DFT results

With PW91, we obtain for orthorhombic Ni3Co3W2 [Pmmm, no. 47] an electronic density of states at the Fermi level N(E_F) of 1.123 states/eV per atom.
With DFT (PBE), we obtain for rhombohedral Sn3C [R3m, no. 160] an electronic density of states at the Fermi level N(E_F) of 0.410 states/eV per atom and a mean magnitude of the group velocity on the Fermi surface of 9.255 10⁵ m/s.
Calculations on hexagonal ReMoTe4 [P-6m2, no. 187] (at 6 GPa) with DFT-LDA (remark: doubtful: the k-mesh, or the interpolation on it, may be too coarse) yield an electronic density of states at the Fermi level N(E_F) of 0.671 states/eV per atom.
With DFT (PBE), we obtain for rhombohedral PbSiGeC [R3m, no. 160] (cell parameters taken from SnSiGeC) an electronic density of states at the Fermi level N(E_F) of 0.051 states/eV per atom.